Within PBEsol at r²SCAN's lattice, a Mg–vacancy defect pair (Mg_Si–V_N) in β-trisilicon tetranitride (q = -1, point group Cs) is found to have a mean Mg–N distance (defect Mg to 3 N neighbours) of 1.945 Å. Within RPBE on r²SCAN geometries, a PKA on the O sublattice of aluminum(III) oxide (corundum lattice, primary knock-on atom with 4 bonds to Al, 190-atom simulation cell at 0 K, initial velocity along [0.96 -1 0.04 0.74], 29° off the direction of a bond partner, impact parameter 0.8 Å for the O atom 2.6 Å ahead, one run at a recoil energy of 46.9 eV) (remark: not checked against measurements) is found to have a total formation energy of the relaxed residual defects of 11.07 eV. Within r²SCAN with semicore states, an O atom (bonded to 2 In, 1 Ga and 1 Zn at 2.05 to 2.18 Å) in low-density amorphous InGaZnO4 (5.24 g/cm³) (sample 6, generated by quenching, no defect introduced) (remark: such values missed their lab check; a learned potential made the glass) is found to have a nuclear quadrupole coupling constant C_Q of ¹⁷O of -1.95 MHz. one Ti atom on free-standing monolayer 1H-MoS2 with two S vacancies, one in each face and as close as they can be, at 6% biaxial tension was studied in rev-vdW-DF2 on r²SCAN+rVV10 geometries (remark: the same calculation in r2SCAN+rVV10 missed its lab check; the saddle is unconfirmed), where its penetration transition-state energy vs. free atom equals -4.82 eV and its energy at the through-sheet saddle point with respect to an adatom on the defect-free sheet equals -1.51 eV.